Simulation summary

wurtzite AlN, B–Y defect pair (BAl–YAl), charge -1, spin 1/2, about Cs symmetry, nucleus: N with 4 Al at 1.85 to 1.89 Å, 2.98 Å from the atom with the most spin by r²SCAN on HSE06 geometries -> ¹⁴N nuclear quadrupole coupling constant -0.27 MHz, spin-up minus spin-down electron count in the atom's Voronoi cell 0.049 electrons
wurtzite GaN, In–vacancy defect pair (InGa–VGa), charge -2, spin 1/2, about Cs symmetry, nucleus: N with 4 Ga at 1.94 to 1.97 Å, 2.96 Å from the atom with the most spin, mean of 2 alike by r²SCAN on HSE06 geometries -> ¹⁴N nuclear quadrupole coupling constant 0.16 MHz, spin-up minus spin-down electron count in the atom's Voronoi cell 0.041 electrons
beta-Si₃N₄, interstitial Rh (Rhᵢ), charge -2, spin 1/2, about C3h symmetry, nucleus: N with 3 Si at 1.73 to 1.74 Å, 6.0 Å from the atom with the most spin, mean of 6 alike by r²SCAN on HSE06 geometries (remark: this charge is never the stable one) -> ¹⁴N nuclear quadrupole coupling constant -2.34 MHz, spin-up minus spin-down electron count in the atom's Voronoi cell 0.003 electrons
h-BN, Al–Si defect pair (AlB–SiB), at the measured lattice, charge 0, spin 1/2, about C1 symmetry, nucleus: N with 1 B at 1.41 Å, 1 Si at 1.68 Å and 1 Al at 1.75 Å, 1.68 Å from the atom with the most spin by r²SCAN on HSE06 geometries -> ¹⁴N nuclear quadrupole coupling constant -2.10 MHz, spin-up minus spin-down electron count in the atom's Voronoi cell 0.093 electrons